First-principles data

r2SCAN meta-GGA predicts that CoZnIrO4 in P4122 has a net moment of 0.57 μB/atom.

DFT-LDA predicts that ZrTi2CrC4 in C2/m (+1% biaxial strain parallel to (001)) has a net moment of 0.12 μB/atom.